Calculated properties

gaseous WCl5(NCO), name: pentachloro(isocyanato)tungsten / G0W0@ωB97X-D3(BJ)//ωB97X-D3(BJ) (remark: not checked against measurements) / binding energy of occupied level 1 (counted from the highest, with levels of like energy grouped) 11.1 eV / binding energy of occupied level 2 (counted from the highest, with levels of like energy grouped) 11.1 eV / binding energy of occupied level 3 (counted from the highest, with levels of like energy grouped) 11.7 eV / binding energy of occupied level 4 (counted from the highest, with levels of like energy grouped) 11.9 eV / binding energy of occupied level 5 (counted from the highest, with levels of like energy grouped) 12.0 eV / binding energy of occupied level 6 (counted from the highest, with levels of like energy grouped) 13.4 eV
gaseous Cu(vtms), name: (vinyltrimethylsilane)copper / G0W0@ωB97X-D3(BJ)//ωB97X-D3(BJ) (remark: not checked against measurements) / binding energy of occupied level 1 (counted from the highest, with levels of like energy grouped) 5.8 eV / binding energy of occupied level 2 (counted from the highest, with levels of like energy grouped) 8.5 eV / binding energy of occupied level 3 (counted from the highest, with levels of like energy grouped) 8.8 eV / binding energy of occupied level 4 (counted from the highest, with levels of like energy grouped) 9.0 eV / binding energy of occupied level 5 (counted from the highest, with levels of like energy grouped) 10.9 eV / binding energy of occupied level 6 (counted from the highest, with levels of like energy grouped) 11.2 eV
gaseous IrBr2, name: iridium dibromide / G0W0@ωB97X-D3(BJ)//ωB97X-D3(BJ) (remark: not checked against measurements) / binding energy of occupied level 1 (counted from the highest, with levels of like energy grouped) 9.6 eV / binding energy of occupied level 2 (counted from the highest, with levels of like energy grouped) 10.0 eV / binding energy of occupied level 3 (counted from the highest, with levels of like energy grouped) 10.4 eV / binding energy of occupied level 4 (counted from the highest, with levels of like energy grouped) 10.8 eV / binding energy of occupied level 5 (counted from the highest, with levels of like energy grouped) 11.0 eV / binding energy of occupied level 6 (counted from the highest, with levels of like energy grouped) 11.7 eV
gaseous PCl4, name: phosphorus tetrachloride / G0W0@ωB97X-D3(BJ)//ωB97X-D3(BJ) (remark: not checked against measurements) / binding energy of occupied level 1 (counted from the highest, with levels of like energy grouped) 9.0 eV / binding energy of occupied level 2 (counted from the highest, with levels of like energy grouped) 11.8 eV / binding energy of occupied level 3 (counted from the highest, with levels of like energy grouped) 12.1 eV / binding energy of occupied level 4 (counted from the highest, with levels of like energy grouped) 12.4 eV / binding energy of occupied level 5 (counted from the highest, with levels of like energy grouped) 12.7 eV / binding energy of occupied level 6 (counted from the highest, with levels of like energy grouped) 13.2 eV
gaseous Zn(OtBu), name: (tert-butoxo)zinc / G0W0@ωB97X-D3(BJ)//ωB97X-D3(BJ) (remark: not checked against measurements) / binding energy of occupied level 1 (counted from the highest, with levels of like energy grouped) 8.2 eV / binding energy of occupied level 2 (counted from the highest, with levels of like energy grouped) 9.4 eV / binding energy of occupied level 3 (counted from the highest, with levels of like energy grouped) 9.7 eV / binding energy of occupied level 4 (counted from the highest, with levels of like energy grouped) 10.3 eV / binding energy of occupied level 5 (counted from the highest, with levels of like energy grouped) 12.2 eV / binding energy of occupied level 6 (counted from the highest, with levels of like energy grouped) 12.8 eV
gaseous RuH(CO)2, name: dicarbonylhydridoruthenium / G0W0@ωB97X-D3(BJ)//ωB97X-D3(BJ) (remark: not checked against measurements) / binding energy of occupied level 1 (counted from the highest, with levels of like energy grouped) 8.0 eV / binding energy of occupied level 2 (counted from the highest, with levels of like energy grouped) 8.5 eV / binding energy of occupied level 3 (counted from the highest, with levels of like energy grouped) 8.5 eV / binding energy of occupied level 4 (counted from the highest, with levels of like energy grouped) 8.7 eV / binding energy of occupied level 5 (counted from the highest, with levels of like energy grouped) 9.1 eV / binding energy of occupied level 6 (counted from the highest, with levels of like energy grouped) 11.4 eV